Q: What does DFT (PBEsol) give for In₂GaPBi₂ (I4̄m2)?
A: The density of states within about 0.2 eV of the Fermi level is 0.088 states/eV per atom.

Task: estimate the DFT (r2SCAN) result for WVGe₄ (C2/m).
Answer: density of states within about 0.2 eV of the Fermi level 0.360 states/eV per atom

Task: estimate the DFT (r2SCAN) result for Nb₅Se₄ (I4/m) (under uniaxial strain of -1.5% in the [100] direction).
Answer: density of states within about 0.2 eV of the Fermi level 0.510 states/eV per atom, energy relative to the unstrained cell 1.082 meV/atom and uniaxial stress, positive in tension -1.262 GPa

Task: estimate the DFT (r2SCAN) result for AlZnZr₂ (Pmmm).
Answer: density of states within about 0.2 eV of the Fermi level 0.676 states/eV per atom, mean Fermi velocity 3.430 10⁵ m/s, shear modulus (Hill average) 42.86 GPa, Young's modulus (Hill average) 113.5 GPa, Poisson's ratio (Hill average) 0.324 and longitudinal speed of sound in a polycrystal 5.201 km/s

Q: What does HSE06+D3(BJ) give for MoWNbSe₆ (Cm) (biaxial ε_∥ = -1%, (010) plane)?
A: The density of states within about 0.2 eV of the Fermi level is 0.321 states/eV per atom.

Task: estimate the DFT (PBEsol) result for InB3AsSb3 (Pmm2).
Answer: density of states within about 0.2 eV of the Fermi level 0.259 states/eV per atom

Task: estimate the BEEF-vdW result for Ir₆WTa (P6̄m2) (+2% (0001) biaxial strain, out-of-plane dimension fixed).
Answer: density of states within about 0.2 eV of the Fermi level 0.515 states/eV per atom, energy relative to the unstrained cell 26.56 meV/atom and mean in-plane stress, positive in tension 13.64 GPa

Task: estimate the r²SCAN-L result for ordered HgSi₀.₂₅Ge₀.₇₅ (R3m).
Answer: density of states within about 0.2 eV of the Fermi level 0.442 states/eV per atom

Q: What does MS-PBEl give for Ti2AlC MAX phase (P63/mmc) (-1% uniaxial strain along [0001])?
A: The density of states within about 0.2 eV of the Fermi level is 0.326 states/eV per atom.

Q: What does AM05 give for Al₂Hf₂C₃ (C2/m)?
A: The density of states within about 0.2 eV of the Fermi level is 0.288 states/eV per atom.

Task: estimate the DFT (PBEsol) result for CoZrAs (P4/nmm).
Answer: density of states within about 0.2 eV of the Fermi level 0.858 states/eV per atom

Task: estimate the DFT (r2SCAN) result for PdHfZr₂Si₄ (Pm) (under uniaxial strain of +3.6% in the [100] direction).
Answer: density of states within about 0.2 eV of the Fermi level 0.373 states/eV per atom, energy relative to the unstrained cell 3.902 meV/atom and uniaxial stress, positive in tension 2.490 GPa

Task: estimate the hybrid DFT (HSE06) result for Sn₃AgAu₄Sr₂ (P4̄m2).
Answer: density of states within about 0.2 eV of the Fermi level 0.302 states/eV per atom

Task: estimate the hybrid DFT (HSE06) result for IrNi3SiGe (P-6m2).
Answer: density of states within about 0.2 eV of the Fermi level 0.365 states/eV per atom

Q: What does hybrid DFT (HSE06) give for Pd3Sb2Sn3 (R-3m)?
A: The density of states within about 0.2 eV of the Fermi level is 0.372 states/eV per atom.

Q: What does DFT-LDA give for Mn₂C (Pnnm)?
A: The density of states within about 0.2 eV of the Fermi level is 1.369 states/eV per atom, the spin polarisation near the Fermi level is 38.39 % and the largest spin moment on one atom is 1.203 μB.